Simulation summary

O vacancy with added 2 H near the interface of SiO2 on the polar faces of 4H-SiC, 3.1 Å into the a-SiO₂ from interface 1, (0001) Si face of 4H-SiC in contact with SiO₂
functional: TASK
remark: one site in one model; shallow levels aren't counted; its depth differs with its charge
thermodynamically stable charge state over the entire 4H-SiC band gap: 0.00 e